First-principles data

ferroelectric Pca2_1 Hf0.5Zr0.5O2(001) film sandwiched between Mo(110) electrodes under short-circuit conditions, 8 cation planes thick, ordered alloy, bcc Mo strained to fit the film, single domain, polarization counted from cubic fluorite, with In in place of all the outermost cations and 1/2 O removed for each outermost cation at its top interface, polarized toward the top interface | LDA on r2SCAN+rVV10 geometries (remark: not checked against measurements; an interface reacted) | out-of-plane electric field in the film (negative if it opposes the polarization) 3.2 MV/cm